{"formula": "ZnF2(110) with one added ZnF2 unit", "case": "ligand transfer F* + TiCl4 → Cl* + TiFCl3, which hands Cl to the added Zn atom (originally bonded to 5 F), 1.65 nm² cell", "xc": "r2SCAN+rVV10", "remark": "the saddle may be that of another motion", "Bader charge of the reacting F atom at the transition state [e]": -0.67, "Bader charge of the reacting Ti atom at the transition state [e]": 2.12, "Bader charge of the reacting Cl atom at the transition state [e]": -0.61}